Calculated properties

formula & symmetry & system & functional & remark & result & measured \\
\hline
Ba2La4SO7 & R3m & - & HSE06 hybrid DFT & - & theoretical band gap 4.66 eV & - \\
Nb$_2$CrCu & Fm$\bar{3}$m, cubic & - & r2SCAN-L & - & volume 15.0 A^3/atom & - \\
RuLaSr₂O₆ & R-3 & - & DFT (PBEsol) & not the ground state & incompressibility 127 GPa & - \\
RhNiP & F-43m & on the lattice of CuNiP & DFT-LDA & - & magnetic moment per atom 0.00 μB per atom & - \\
rock-salt BaO & Fm-3m & at 2 GPa & AFQMC & - & incompressibility 83 GPa & BaO (rock salt, Fm-3m) at ambient pressure: bulk modulus = 75.4 GPa (298 K, adiabatic, Hill average of single-crystal constants, ultrasonic pulse) \\
SnPtSe$_4$ & Imma, orthorhombic & - & r2SCAN meta-GGA & - & electron effective mass m* 0.36 m₀ & - \\
GaB$_4$As$_4$Sb & I$\bar{4}$, tetragonal & - & r2SCAN meta-GGA & - & crystal density 5.510 g/cm^3; mean distance to the closest neighbouring atom 2.141 Å; length of lattice vector a 7.970 Å; c-axis lattice parameter 5.071 Å; mean As–neighbor distance (3 nearest neighbors) 2.097 Å & - \\
Cu2In2STe3 & C2 & - & mBEEF & doubtful: it includes the strain energy of another functional's geometry & formation enthalpy -0.38 eV per atom & - \\